First-principles data

Ca₂BN₂ (space group I4/mmm, no. 139) was studied in r2SCAN, where its daylight through a 10 nm film equals 69 %.